Computed values

DFT-r2SCAN gives the FeNi(001) surface [C2/m] (8.5 Å slab) an electronic density of states near the Fermi level (within about 0.2 eV) of 0.669 states/eV per atom, an electron spin polarization in an energy window around EF of -58.31 % and a largest local magnetic moment (spin contribution) of 3.098 Bohr magnetons.